DFT results

Within r²SCAN, Al$_3$Cu$_4$ [R$\bar{3}$] is found to have a net spin moment of 0.00 μ_B/atom.
Within r²SCAN, GeHgK$_2$S$_4$ [I$\bar{4}$2m] is found to have a net spin moment of 0.00 μ_B/atom.
Within r2SCAN+rVV10, CSSeTa$_2$ [P321] is found to have a net spin moment of 0.00 μ_B/atom.
Within HSE06, KBiO3 [P6322] is found to have a net spin moment of 0.00 μ_B/atom.
AuO$_4$YZn$_2$ [P$\bar{3}$m1] was studied in r²SCAN, where its net spin moment equals 0.00 μ_B/atom.
Co$_3$NiSi$_{10}$ [P$\bar{3}$m1] was studied in r²SCAN, where its net spin moment equals 0.00 μ_B/atom.
Ag$_2$GeS$_2$Se [Cmc2$_1$] was studied in r²SCAN, where its net spin moment equals 0.00 μ_B/atom.
Within r²SCAN, CsNiCu5AlGe2 [P3m1] is found to have a net spin moment of 0.00 μ_B/atom.
B$_{16}$IrRu$_7$ [Pmm2] was studied in r²SCAN, where its net spin moment equals 0.00 μ_B/atom.
BeGe$_3$TeTi$_2$ [P4/nmm] was studied in r²SCAN, where its net spin moment equals 0.00 μ_B/atom.
Within r²SCAN, B$_3$CdZr$_2$ [P$\bar{3}$m1] is found to have a net spin moment of 0.00 μ_B/atom.
KRh14Te2 [P4/mmm] was studied in r2SCAN+rVV10, where its net spin moment equals 0.00 μ_B/atom.
MoN$_2$Sr [P6$_3$/mmc] was studied in r²SCAN, where its net spin moment equals 0.00 μ_B/atom.
Within r2SCANh, Lu$_{15}$O$_{48}$PbTcW$_7$ [P1] is found to have a net spin moment of 0.00 μ_B/atom.
Cs$_2$W$_2$O$_7$ (cesium ditungstate) [P$\bar{1}$] was studied in r²SCAN, where its net spin moment equals 0.00 μ_B/atom.
Within r2SCAN+rVV10, AsLiMoO$_6$ [P4$_2$nm] is found to have a net spin moment of 0.00 μ_B/atom.
Within r2SCAN+rVV10, Bi$_2$Nb$_2$RbW$_{13}$ [P4/nmm] is found to have a net spin moment of 0.00 μ_B/atom.
zinc-blende ZnS [F$\bar{4}$3m] was studied in HSE06, where its net spin moment equals 0.00 μ_B/atom.
Within r2SCAN+rVV10, Ru$_2$Si$_2$Th [I4/mmm] is found to have a net spin moment of 0.00 μ_B/atom.
Within r²SCAN, CInV$_2$ [P6$_3$/mmc] is found to have a net spin moment of 0.00 μ_B/atom.
Within r²SCAN, Ir2Ga [Pm] is found to have a net spin moment of 0.00 μ_B/atom.
Ba$_3$HgPd$_8$ [R3m] was studied in r²SCAN, where its net spin moment equals 0.00 μ_B/atom.
Within r2SCAN+rVV10, monoclinic ferroelectric tin thiohypodiphosphate is found to have a net spin moment of 0.00 μ_B/atom.
Within r²SCAN, Co$_2$Cr$_3$O$_{12}$ [P2$_1$3] is found to have a net spin moment of 0.00 μ_B/atom.